{"compound": "Ge (germanium)", "system": "(001) facet, 8.5-Å-thick slab passivated with hydrogen", "method": "PET-OMat-S (machine-learned potential)", "surface formation energy with respect to the bulk and H2 molecules [J/m^2]": 0.471}
{"compound": "zinc-blende SiGe", "space_group": "F-43m", "system": "(110) surface, 15.7 Å film, hydrogen-capped", "method": "PET-OMAD-S (machine-learned potential)", "surface formation energy with respect to the bulk and H2 molecules [J/m^2]": 0.231}